Simulation summary

SrSnTeO6 in P312, (11-20) surface, 8.0 Å film / r2SCAN / calculated smallest valence-to-conduction band gap at the same k-point: 2.121 eV